According to AM05+SOC, cubic ordered Ba₀.₅Sr₀.₂₅Ca₀.₂₅ (#216) has an E_f of 0.02 eV per atom.

According to GGA-PBEsol, rhombohedral In₂Al₅As₆Sb (#160) has an E_f of -0.29 eV per atom.

According to HSE, cubic PtGaGe (#216) (remark: doubtful: it includes the strain energy of another functional's geometry) has an E_f of -0.57 eV per atom.

According to HSE, orthorhombic Ti₅Mo₃ (#25) has an E_f of -0.01 eV per atom.